Calculated properties

Crystal  Space group  Case  Theory  Remark  Result
Ti2V2C3 (titanium vanadium carbide)  R3m  (0001) biaxial strain, ε = +1%  LAK  -  electronic density of states near the Fermi level (within about 0.2 eV) 0.372 states/eV per atom
NiRuGeSi  P21  -  r2SCAN  doubtful: the average over energy may be far from the value at the Fermi level itself, and can even change the other way  electronic density of states near the Fermi level (within about 0.2 eV) 0.198 states/eV per atom
Hf-Ru-Zn compound Hf3Ru4Zn  R-3m  (0001) biaxial strain, ε = +3%  AM05  -  electronic density of states near the Fermi level (within about 0.2 eV) 0.494 states/eV per atom
ReB3 (rhenium boride)  R-3m  (0001) biaxial strain, ε = +1.5%  LDA  -  electronic density of states near the Fermi level (within about 0.2 eV) 0.354 states/eV per atom
Pt-Cu-Al compound Pt5CuAl4  P4/mmm  -  PBEsol+SOC  -  electronic density of states near the Fermi level (within about 0.2 eV) 0.264 states/eV per atom
Pt2TiS2Se4  P3m1  -  HSE06+D3(BJ)  -  electronic density of states near the Fermi level (within about 0.2 eV) 0.155 states/eV per atom
Ir2GaB (iridium gallium boride)  Cmcm  -  rSCAN  -  electronic density of states near the Fermi level (within about 0.2 eV) 0.267 states/eV per atom
Ge2Cd2SeTe3  P3m1  -  LDA  -  electronic density of states near the Fermi level (within about 0.2 eV) 0.217 states/eV per atom
InSbH6  Fm-3m  -  HSE06  -  electronic density of states near the Fermi level (within about 0.2 eV) 0.102 states/eV per atom
Ti-V-Hf compound Ti3V2Hf3  Immm  -  PBEsol  -  electronic density of states near the Fermi level (within about 0.2 eV) 1.814 states/eV per atom
Re2TiS4Se2  P3m1  at p = 4 GPa  optB88-vdW  -  electronic density of states near the Fermi level (within about 0.2 eV) 0.673 states/eV per atom
Pd-Ni-Bi compound Pd6NiBi  P4/mmm  uniaxial strain ∥ [001]: +1%  r2SCAN  -  electronic density of states near the Fermi level (within about 0.2 eV) 1.016 states/eV per atom; spin polarisation near the Fermi level -51.71 %; highest spin magnetic moment among all atomic sites 1.178 μ_B
Ta3CrAl2C2  P3m1  +3% biaxial strain in the (0001) plane  r2SCAN  -  electronic density of states near the Fermi level (within about 0.2 eV) 0.403 states/eV per atom; strain energy 26.11 meV/atom; mean in-plane stress (negative in compression) 9.462 GPa
TaW2B4 (tantalum tungsten boride)  Immm  +1.12% shear, axes [100] and [010]  r2SCAN  -  electronic density of states near the Fermi level (within about 0.2 eV) 0.292 states/eV per atom; strain energy 1.013 meV/atom; tangential stress 2.949 GPa
V-Pd-Au compound VPd2Au  R-3m  -  SCAN  -  electronic density of states near the Fermi level (within about 0.2 eV) 0.834 states/eV per atom; ⟨vF⟩ 4.431 10⁵ m/s
B2 GaCo  Pm-3m  at p = 10 GPa  HISS  -  electronic density of states near the Fermi level (within about 0.2 eV) 0.230 states/eV per atom; ⟨vF⟩ 4.012 10⁵ m/s
AgMnTe2 (silver manganese telluride)  R3m  -  SCAN  not the ground state  electronic density of states near the Fermi level (within about 0.2 eV) 0.343 states/eV per atom; ⟨vF⟩ 5.173 10⁵ m/s; spin polarisation near the Fermi level 98.63 %; highest spin magnetic moment among all atomic sites 3.959 μ_B
CoN (cobalt nitride)  F-43m  (110) biaxial strain, ε = -1%  rSCAN  -  electronic density of states near the Fermi level (within about 0.2 eV) 0.713 states/eV per atom; ⟨vF⟩ 4.981 10⁵ m/s
ZrNb2SiC4  R3m  -  optPBE-vdW  -  electronic density of states near the Fermi level (within about 0.2 eV) 0.212 states/eV per atom
W-Ir compound WIr5  Amm2  -  vdW-DF3-opt2  -  electronic density of states near the Fermi level (within about 0.2 eV) 0.799 states/eV per atom
GeSi7C2  Imm2  +2.25% shear, axes [010] and [001]  GFN1-xTB (tight binding)  -  electronic density of states near the Fermi level (within about 0.2 eV) 0.064 states/eV per atom
Ti-V-Ni compound Ti2VNi3  R-3m  in the unit cell of Zr2VNi3  WC  -  electronic density of states near the Fermi level (within about 0.2 eV) 1.527 states/eV per atom
Cr-Ni compound CrNi3  Pmmm  (001) biaxial strain, ε = +0.5%  optB86b-vdW  doubtful: the cells may be in different spin or electronic states, so their differences needn't come from the stated change  electronic density of states near the Fermi level (within about 0.2 eV) 1.334 states/eV per atom
Hg-Al-Bi compound Hg2AlBi5  Cm  -  BEEF-vdW  -  electronic density of states near the Fermi level (within about 0.2 eV) 0.424 states/eV per atom